DFT results

[PBEsol] monoclinic LiLaCaS3 [C2/m]: conduction-band effective mass = 0.43 mₑ